First-principles data

crystal & system & method & remark & result \\
\hline
gaseous SnH3Me⁻ & doublet, anion of: trihydrido(methyl)tin & ωB97X-D3(BJ) & the ion is at best metastable & highest Hirshfeld spin population on one terminal hydrogen atom bound to the central tin 0.21; integrated Hirshfeld spin density on the methyl group 0.02 \\
gaseous SnH3(NH2)⁻ & doublet, anion of: amidotrihydridotin & ωB97X-D3(BJ) & the ion is at best metastable & highest Hirshfeld spin population on one terminal hydrogen atom bound to the central tin 0.17; spin population of the amido fragment from Hirshfeld analysis 0.29 \\